Calculated properties

r2SCAN predicts that P on Si's site with added H near the interface of HfO2/SiO2 on Si0.75Ge0.25(001) strained to Si (2.1 Å into the Si0.75Ge0.25 from interface 1, the upper (001) face of Si0.75Ge0.25 against SiO2) (remark: one site in one model; this method missed its lab check) has a Si-H bond length (charge state 0) of 1.482 Å, a harmonic Si-H stretch wavenumber (charge state 0) of 2223 cm-1, an anharmonic Si-H stretch wavenumber (charge state 0) of 2159 cm-1, a harmonic Si-D stretch wavenumber (charge state 0) of 1599 cm-1 and an anharmonic Si-D stretch wavenumber (charge state 0) of 1566 cm-1.
r2SCAN predicts that an O vacancy with added H and Cl near the interface of Si4O5N2 on Si(001) (0.3 Å into the amorphous Si4O5N2 from interface 1) (remark: one site in one model; its depth differs with its charge; this method missed its lab check) has a Si-H bond length (charge state 0) of 1.472 Å, a harmonic Si-H stretch wavenumber (charge state 0) of 2303 cm-1, an anharmonic Si-H stretch wavenumber (charge state 0) of 2243 cm-1, a harmonic Si-D stretch wavenumber (charge state 0) of 1657 cm-1 and an anharmonic Si-D stretch wavenumber (charge state 0) of 1626 cm-1.